Simulation summary

formula; space group; method; result
PbP; Fm-3m, No. 225; r²SCAN; "current spin polarisation (positive for majority spin) 0.00 %; minimum plasma frequency over all directions 8.34 eV; maximum plasma frequency over all directions 8.34 eV; ρ × λ 9.7 10⁻¹⁶ Ω m²; (ρλ)_min (best transport axis) 9.7 10⁻¹⁶ Ω m²; ρλ figure of merit along the least favorable axis 9.7 10⁻¹⁶ Ω m²"
Cu₃SeS₂; Cmc2₁, No. 36; r²SCAN; "current spin polarisation (positive for majority spin) 0.00 %; minimum plasma frequency over all directions 4.36 eV; maximum plasma frequency over all directions 4.77 eV; ρ × λ 10.9 10⁻¹⁶ Ω m²; (ρλ)_min (best transport axis) 9.9 10⁻¹⁶ Ω m²; ρλ figure of merit along the least favorable axis 11.6 10⁻¹⁶ Ω m²"
CaCu₄P₂; Cmmm, No. 65; r²SCAN; "current spin polarisation (positive for majority spin) 0.00 %; minimum plasma frequency over all directions 4.26 eV; maximum plasma frequency over all directions 4.84 eV; ρ × λ 15.7 10⁻¹⁶ Ω m²; (ρλ)_min (best transport axis) 14.6 10⁻¹⁶ Ω m²; ρλ figure of merit along the least favorable axis 17.6 10⁻¹⁶ Ω m²"
Sn₂OF₅; C2, No. 5; r²SCAN; "current spin polarisation (positive for majority spin) 0.00 %; minimum plasma frequency over all directions 3.01 eV; maximum plasma frequency over all directions 3.86 eV; ρ × λ 31.9 10⁻¹⁶ Ω m²; (ρλ)_min (best transport axis) 26.2 10⁻¹⁶ Ω m²; ρλ figure of merit along the least favorable axis 37.1 10⁻¹⁶ Ω m²"
BC; Fm-3m, No. 225; r²SCAN; "current spin polarisation (positive for majority spin) 0.00 %; minimum plasma frequency over all directions 13.56 eV; maximum plasma frequency over all directions 13.56 eV; ρ × λ 3.8 10⁻¹⁶ Ω m²; (ρλ)_min (best transport axis) 3.8 10⁻¹⁶ Ω m²; ρλ figure of merit along the least favorable axis 3.8 10⁻¹⁶ Ω m²"
Ti₇Pd₉Sb₉; P-4n2, No. 118; r²SCAN; "current spin polarisation (positive for majority spin) 0.00 %; minimum plasma frequency over all directions 0.78 eV; maximum plasma frequency over all directions 1.20 eV; ρ × λ 76.5 10⁻¹⁶ Ω m²; (ρλ)_min (best transport axis) 48.9 10⁻¹⁶ Ω m²; ρλ figure of merit along the least favorable axis 106.6 10⁻¹⁶ Ω m²"
Hf₂Te₃; R3m, No. 160; r2SCAN+rVV10; "current spin polarisation (positive for majority spin) 0.00 %; r.m.s. velocity on the Fermi surface 3.75 10⁵ m/s; minimum plasma frequency over all directions 0.17 eV; ρ × λ 80.9 10⁻¹⁶ Ω m²; (ρλ)_min (best transport axis) 54.2 10⁻¹⁶ Ω m²; intraband plasma frequency for a-axis polarisation 1.92 eV"
NaBa₂SrTi₂Ta₂O₁₂; R-3m, No. 166; r²SCAN; "current spin polarisation (positive for majority spin) 0.00 %; minimum plasma frequency over all directions 0.38 eV; maximum plasma frequency over all directions 2.12 eV; ρ × λ 59.5 10⁻¹⁶ Ω m²; (ρλ)_min (best transport axis) 40.4 10⁻¹⁶ Ω m²; r.m.s. velocity on the Fermi surface 3.62 10⁵ m/s"
Sb₂O₃F₃; R32, No. 155; r2SCAN+rVV10; "current spin polarisation (positive for majority spin) 0.00 %; r.m.s. velocity on the Fermi surface 3.60 10⁵ m/s; minimum plasma frequency over all directions 2.24 eV; ρ × λ 33.7 10⁻¹⁶ Ω m²; (ρλ)_min (best transport axis) 29.5 10⁻¹⁶ Ω m²; ρλ figure of merit along the least favorable axis 36.2 10⁻¹⁶ Ω m²"
ScTa₂S₆; P-31m, No. 162; r2SCAN+rVV10; "current spin polarisation (positive for majority spin) 95 %; r.m.s. velocity on the Fermi surface 1.80 10⁵ m/s; minimum plasma frequency over all directions 1.22 eV; ρ × λ 45.1 10⁻¹⁶ Ω m²; (ρλ)_min (best transport axis) 40.6 10⁻¹⁶ Ω m²; ρλ figure of merit along the least favorable axis 57.8 10⁻¹⁶ Ω m²"
SnBi₂Sb₂; R-3m, No. 166; r2SCAN+rVV10; "current spin polarisation (positive for majority spin) 0.00 %; r.m.s. velocity on the Fermi surface 14.05 10⁵ m/s; minimum plasma frequency over all directions 9.28 eV; ρ × λ 8.2 10⁻¹⁶ Ω m²; (ρλ)_min (best transport axis) 8.0 10⁻¹⁶ Ω m²; ρλ figure of merit along the least favorable axis 8.3 10⁻¹⁶ Ω m²"
AgAuZn₂; P4/mmm, No. 123; r²SCAN; "current spin polarisation (positive for majority spin) 0.00 %; minimum plasma frequency over all directions 8.86 eV; maximum plasma frequency over all directions 9.28 eV; ρ × λ 8.8 10⁻¹⁶ Ω m²; (ρλ)_min (best transport axis) 8.5 10⁻¹⁶ Ω m²; ρλ figure of merit along the least favorable axis 9.5 10⁻¹⁶ Ω m²"
Zr₅Te₄; I4/m, No. 87; r²SCAN; "current spin polarisation (positive for majority spin) 0.00 %; minimum plasma frequency over all directions 2.37 eV; maximum plasma frequency over all directions 2.50 eV; ρ × λ 25.7 10⁻¹⁶ Ω m²; (ρλ)_min (best transport axis) 25.0 10⁻¹⁶ Ω m²; ρλ figure of merit along the least favorable axis 27.1 10⁻¹⁶ Ω m²"
δ-WN; P-6m2; r²SCAN; "current spin polarisation (positive for majority spin) 0.00 %; minimum plasma frequency over all directions 8.43 eV; maximum plasma frequency over all directions 8.79 eV; ρ × λ 5.2 10⁻¹⁶ Ω m²; (ρλ)_min (best transport axis) 5.1 10⁻¹⁶ Ω m²; ρλ figure of merit along the least favorable axis 5.3 10⁻¹⁶ Ω m²"
Ta₅CN₄; Amm2, No. 38; r²SCAN; "current spin polarisation (positive for majority spin) 0.00 %; minimum plasma frequency over all directions 2.49 eV; maximum plasma frequency over all directions 4.15 eV; ρ × λ 16.6 10⁻¹⁶ Ω m²; (ρλ)_min (best transport axis) 11.9 10⁻¹⁶ Ω m²; ρλ figure of merit along the least favorable axis 26.6 10⁻¹⁶ Ω m²"
LiMgTiWO₆; R3, No. 146; r2SCAN+rVV10; "current spin polarisation (positive for majority spin) 100 %; r.m.s. velocity on the Fermi surface 2.51 10⁵ m/s; minimum plasma frequency over all directions 1.78 eV; ρ × λ 32.7 10⁻¹⁶ Ω m²; (ρλ)_min (best transport axis) 24.9 10⁻¹⁶ Ω m²; ρλ figure of merit along the least favorable axis 38.8 10⁻¹⁶ Ω m²"
Sc₂HfTi₆; P6/mmm, No. 191; r²SCAN; "current spin polarisation (positive for majority spin) 0.00 %; minimum plasma frequency over all directions 2.28 eV; maximum plasma frequency over all directions 3.18 eV; ρ × λ 21.9 10⁻¹⁶ Ω m²; (ρλ)_min (best transport axis) 15.6 10⁻¹⁶ Ω m²; ρλ figure of merit along the least favorable axis 27.5 10⁻¹⁶ Ω m²"
Hf₂Ge₃; Pmmn, No. 59; r2SCAN+rVV10; "current spin polarisation (positive for majority spin) 0.00 %; r.m.s. velocity on the Fermi surface 6.35 10⁵ m/s; minimum plasma frequency over all directions 2.84 eV; ρ × λ 20.0 10⁻¹⁶ Ω m²; (ρλ)_min (best transport axis) 16.1 10⁻¹⁶ Ω m²; ρλ figure of merit along the least favorable axis 37.4 10⁻¹⁶ Ω m²"
RhGe₂; Fm-3m, No. 225; r²SCAN; "current spin polarisation (positive for majority spin) 0.00 %; minimum plasma frequency over all directions 6.33 eV; maximum plasma frequency over all directions 6.33 eV; ρ × λ 10.6 10⁻¹⁶ Ω m²; (ρλ)_min (best transport axis) 10.6 10⁻¹⁶ Ω m²; ρλ figure of merit along the least favorable axis 10.6 10⁻¹⁶ Ω m²"
Nd₂Bi; I4/mmm, No. 139; r2SCAN+rVV10; "current spin polarisation (positive for majority spin) 32 %; r.m.s. velocity on the Fermi surface 3.53 10⁵ m/s; minimum plasma frequency over all directions 1.91 eV; ρ × λ 23.9 10⁻¹⁶ Ω m²; (ρλ)_min (best transport axis) 19.7 10⁻¹⁶ Ω m²; ρλ figure of merit along the least favorable axis 42.2 10⁻¹⁶ Ω m²"
Ca₂Ta₂O₆F; Fd-3m, No. 227; r2SCAN+rVV10; "current spin polarisation (positive for majority spin) -18 %; r.m.s. velocity on the Fermi surface 1.21 10⁵ m/s; minimum plasma frequency over all directions 0.58 eV; ρ × λ 205.0 10⁻¹⁶ Ω m²; (ρλ)_min (best transport axis) 205.0 10⁻¹⁶ Ω m²; ρλ figure of merit along the least favorable axis 205.0 10⁻¹⁶ Ω m²"
Cu6Zn6Al; Fmm2; r²SCAN; "current spin polarisation (positive for majority spin) 0.00 %; minimum plasma frequency over all directions 5.51 eV; maximum plasma frequency over all directions 5.63 eV; ρ × λ 16.6 10⁻¹⁶ Ω m²; (ρλ)_min (best transport axis) 16.3 10⁻¹⁶ Ω m²; ρλ figure of merit along the least favorable axis 16.9 10⁻¹⁶ Ω m²"
Ag₃Zn₅Al₃; R3m, No. 160; r²SCAN; "current spin polarisation (positive for majority spin) 0.00 %; minimum plasma frequency over all directions 5.52 eV; maximum plasma frequency over all directions 5.89 eV; ρ × λ 14.4 10⁻¹⁶ Ω m²; (ρλ)_min (best transport axis) 13.3 10⁻¹⁶ Ω m²; ρλ figure of merit along the least favorable axis 17.4 10⁻¹⁶ Ω m²"
CoScI; F-43m, No. 216; r²SCAN; "current spin polarisation (positive for majority spin) 48 %; minimum plasma frequency over all directions 3.72 eV; maximum plasma frequency over all directions 3.72 eV; ρ × λ 13.5 10⁻¹⁶ Ω m²; (ρλ)_min (best transport axis) 13.5 10⁻¹⁶ Ω m²; ρλ figure of merit along the least favorable axis 13.5 10⁻¹⁶ Ω m²"
LiSb2Se4; Fd-3m; r2SCAN+rVV10; "current spin polarisation (positive for majority spin) 0.00 %; r.m.s. velocity on the Fermi surface 2.77 10⁵ m/s; minimum plasma frequency over all directions 2.41 eV; ρ × λ 25.3 10⁻¹⁶ Ω m²; (ρλ)_min (best transport axis) 25.3 10⁻¹⁶ Ω m²; ρλ figure of merit along the least favorable axis 25.3 10⁻¹⁶ Ω m²"
IrS2; P-3m1; r²SCAN; "current spin polarisation (positive for majority spin) 0.00 %; minimum plasma frequency over all directions 3.35 eV; maximum plasma frequency over all directions 4.57 eV; ρ × λ 14.8 10⁻¹⁶ Ω m²; (ρλ)_min (best transport axis) 13.1 10⁻¹⁶ Ω m²; ρλ figure of merit along the least favorable axis 20.0 10⁻¹⁶ Ω m²"
Ca₂In; Pnma, No. 62; r²SCAN; "current spin polarisation (positive for majority spin) 0.00 %; minimum plasma frequency over all directions 1.56 eV; maximum plasma frequency over all directions 2.13 eV; ρ × λ 42.0 10⁻¹⁶ Ω m²; (ρλ)_min (best transport axis) 35.5 10⁻¹⁶ Ω m²; ρλ figure of merit along the least favorable axis 62.4 10⁻¹⁶ Ω m²"
Y₂MgAu₆; I4/mmm, No. 139; r²SCAN; "current spin polarisation (positive for majority spin) 0.00 %; minimum plasma frequency over all directions 4.92 eV; maximum plasma frequency over all directions 5.17 eV; ρ × λ 15.7 10⁻¹⁶ Ω m²; (ρλ)_min (best transport axis) 15.4 10⁻¹⁶ Ω m²; ρλ figure of merit along the least favorable axis 16.4 10⁻¹⁶ Ω m²"
Sc₂NS; Fd-3m, No. 227; r²SCAN; "current spin polarisation (positive for majority spin) 0.00 %; minimum plasma frequency over all directions 3.66 eV; maximum plasma frequency over all directions 3.66 eV; ρ × λ 20.8 10⁻¹⁶ Ω m²; (ρλ)_min (best transport axis) 20.8 10⁻¹⁶ Ω m²; ρλ figure of merit along the least favorable axis 20.8 10⁻¹⁶ Ω m²"
Ti₃PdN; Pm-3m, No. 221; r²SCAN; "current spin polarisation (positive for majority spin) 0.00 %; minimum plasma frequency over all directions 3.44 eV; maximum plasma frequency over all directions 3.44 eV; ρ × λ 16.6 10⁻¹⁶ Ω m²; (ρλ)_min (best transport axis) 16.6 10⁻¹⁶ Ω m²; ρλ figure of merit along the least favorable axis 16.6 10⁻¹⁶ Ω m²"
Ti₄Ir₃; I4/mmm, No. 139; r²SCAN; "current spin polarisation (positive for majority spin) -4 %; minimum plasma frequency over all directions 2.62 eV; maximum plasma frequency over all directions 3.54 eV; ρ × λ 15.6 10⁻¹⁶ Ω m²; (ρλ)_min (best transport axis) 13.3 10⁻¹⁶ Ω m²; ρλ figure of merit along the least favorable axis 23.8 10⁻¹⁶ Ω m²"
Li₅Ir₄F; P2/m, No. 10; r2SCAN+rVV10; "current spin polarisation (positive for majority spin) 0.00 %; r.m.s. velocity on the Fermi surface 4.27 10⁵ m/s; minimum plasma frequency over all directions 0.29 eV; ρ × λ 18.1 10⁻¹⁶ Ω m²; (ρλ)_min (best transport axis) 9.2 10⁻¹⁶ Ω m²; ρλ figure of merit along the least favorable axis 994.2 10⁻¹⁶ Ω m²"